{"formula": "TiNiSn", "sg": "I-4m2, #119", "case": "substitutional Nb impurity at the Ti site (NbTi), 25% Nb-doped, under +0.75% (001) epitaxial strain", "xc": "DFT-PBE", "lattice constant a [Å]": 4.238, "lattice constant c [Å]": 5.944, "mean distance from the doped site to its 4 nearest neighbours [Å]": 2.573, "change in volume per atom [%]": 0.388}
{"formula": "zincite (ZnO)", "case": "(11-20)-oriented surface, slab thickness = 6.6 Å", "xc": "HSE06@PBE", "computed band gap [eV]": 3.08, "observed": "bulk ZnO (P63mc): band gap = 3.34 eV"}
{"formula": "AuCuSn2", "case": "thin (010)-oriented layer, ~11 Å slab cut parallel to {0001} of the hexagonal parent structure, with Pb occupying the outermost Sn sites", "xc": "DFT-PBE", "mean distance to the nearest neighbour [Å]": 2.684, "height between the outermost atoms [Å]": 10.79, "distance from a replaced site to the nearest atom of the rest of the film [Å]": 2.838}
{"formula": "CoNi3B2", "sg": "Fmm2, #42", "xc": "DFT-PBE", "energy of formation [eV/atom]": -0.26}
{"formula": "ordered Cs2Na0.5Li0.5CoF6", "sg": "R3m, #160", "xc": "DFT-r2SCAN", "computed band gap [eV]": 0.88}
{"formula": "Ga5AlP2As4", "sg": "Pm, #6", "case": "substitutional Ge impurity at the As site (GeAs) (site 2 of 4), x_Ge = 25%", "xc": "DFT-PBEsol", "computed gap between filled and empty levels [eV]": 0.000}
{"formula": "SnPtS4", "sg": "P2/m, #10", "case": "atomically thin sheet, layer count 3", "xc": "optB86b-vdW", "ionization energy [eV]": 6.11}
{"formula": "LaY2ScO6", "sg": "R3, #146", "case": "neutral Sc-on-Y antisite defect (ScY) (site 2 of 2), 40-site supercell", "xc": "MS2", "computed widest gap near the Fermi level [eV]": 4.565, "computed gap between filled and empty levels [eV]": 4.565}